Calculated properties

* CaLiAs (No. 62), start: HSE06: GW (G0W0 from HSE06) calculated bandgap energy 2.39 eV